First-principles data

## low-density amorphous InGaZnO4 (4.75 g/cm³), Zn atom (bonded to 4 O at 1.95 to 2.01 Å), defect-free quenched configuration #6
HSE06 on r2SCAN geometries results
remark: such values missed their lab check; a learned potential made the glass
⁶⁷Zn NQCC (C_Q): 31.5 MHz